Q: What does r²SCAN-L give for Ba2TlSbO6 [P4/mmm]?
A: The average volume per atom is 15 Å³/atom.

Q: What does GGA-PBEsol give for GaZr4Si [I422] (at 6 GPa)?
A: The average volume per atom is 18 Å³/atom.

Q: What does GGA-PBEsol give for PbCdSeTe [P4/nmm] (at 2 GPa)?
A: The average volume per atom is 27 Å³/atom.

Q: What does rigid-ion Morse (force field) give for SiGeO4 [P2_1]?
A: The average volume per atom is 18 Å³/atom.